Computed values

| formula | space group | system | expt. | functional | result |
|---|---|---|---|---|---|
| orthorhombic Y$_3$Zn$_2$Al$_3$ | Cmcm, No. 63 | - | - | PBEsol | atomic volume 21 Å3/atom |
| Ti3S | Cmcm | (010) surface, 9.2 Å film | bulk Ti3S (phase not stated): band gap 0 eV (metallic, no gap) | HSE12 | calculated band gap 0.0 eV |